Calculations on MoReS$_3$Se [P3m1] (-3% biaxial strain in the (0001) plane) with PBE+D3(BJ) yield a density of states within about 0.4 eV of the Fermi energy of 0.274 states/eV per atom.
Calculations on titanium-site tungsten (next to 6 N) in Ti$_2$CN [R$\bar{3}$m] (with 6.25% tungsten) with optB88-vdW yield a density of states within about 0.4 eV of the Fermi energy of 0.340 states/eV per atom.